DFT results

We ran PET-OMat-S (machine-learned potential) on cubic La3YAl4O12 (Im-3m) (pressurized to 12 GPa) and found that its min. optical phonon freq. at Γ (imag. as negative) is -113.8 cm^-1.
We ran PBEsol on orthorhombic In2GaAsSb2 (Imm2) and found that its min. optical phonon freq. at Γ (imag. as negative) is 37.95 cm^-1.
When trigonal Sc2AlN3 (P-3m1) is calculated with PBE, the min. optical phonon freq. at Γ (imag. as negative) is 176.9 cm^-1 and the mean electronic dielectric constant ε∞ is 9.289.
We ran AM05 on tetragonal AlPO4 (I-4) (ε_[110] = -1.2%, uniaxial) and found that its min. optical phonon freq. at Γ (imag. as negative) is 138.7 cm^-1.